| Crystal | Symmetry | System | Functional | Remark | Result |
|---|---|---|---|---|---|
| BiSb₃Se₆ | - | 2D slab | rev-vdW-DF2 | - | electron affinity 5.2 eV |
| monoclinic In₄AlGaN₆ | Cm, no. 8 | - | PET-OMat-S (machine-learned potential) | - | formation energy -0.3 eV/atom |
| hexagonal NbWTe₄ | P6̄m2, no. 187 | substitutional Ta impurity at the Nb site (Ta_Nb), 11.1% Ta-doped | rev-vdW-DF2 | doubtful: the cells may differ in a second way, such as a distortion that only some of them made, so their differences needn't come from the stated change | lattice constant a 3.595 Å; lattice constant c 13.96 Å; mean distance from the doped site to its 6 nearest neighbours 2.776 Å; change in volume per atom 0.156 % |
| trigonal Ga₃AlAs₄ | P3m1, no. 156 | neutral As-site vacancy (V_As) (site 1 of 4), 32-site supercell, all Δμ = 0 relative to the elemental phases | DFT (r2SCAN) | - | formation energy 4.2 eV |
| SiO2 | I41/amd | (100) surface, 5.3 Å film | DFT (PBEsol) | - | mean distance to the nearest neighbour 1.689 Å; distance between the film's outermost nuclei 4.100 Å; shortest distance between two atoms 1.630 Å |
| Hf5Te4 | I4/m | (001) surface, 7.6 Å film | DFT (PBE) | - | work function 3.9 eV |
| tetragonal CeLaSb₂Te₂ | P4mm, no. 99 | neutral Te-site vacancy (V_Te) (next to 4 Ce and 1 La), 24-site supercell, all Δμ = 0 relative to the elemental phases | MACE-MPA-0 (machine-learned potential) | - | formation energy 2.8 eV |
| pyrite-type NiAs₂ | - | - | DFT (r2SCAN) | - | density of states within about 0.4 eV of the Fermi level 0.265 states/eV per atom |